Computed values

V_O near the a-ZrO₂/a-Al₂O₃ interface, interface 2, depth 3.1 Å into a-ZrO₂, 2 zirconium neighbors by TASK (remark: one site in one model; the glass itself may hold the carrier; not converged with the cell's size; the same calculation in HSE06 missed its lab check) -> E(+1/0) − E_V, with E_V of amorphous ZrO₂ 4.17 eV
V_O near the a-ZrO₂/a-SiO₂ interface, mixed Si/Zr coordination (1 Si, 1 Zr), 0.3 Å inside a-ZrO₂ from interface 1 by HSE06 (remark: one site in one model; a lower structure may be missing; this method missed its lab check) -> E(+2/0) − E_V, with E_V of amorphous ZrO₂ 3.30 eV, thermodynamic transition level (+2/0), energy below the conduction band minimum of amorphous ZrO₂ 1.76 eV, E(+2/0) − E_V, with E_V of amorphous SiO₂ 4.07 eV, thermodynamic transition level (+2/0), energy below the conduction band minimum of amorphous SiO₂ 3.40 eV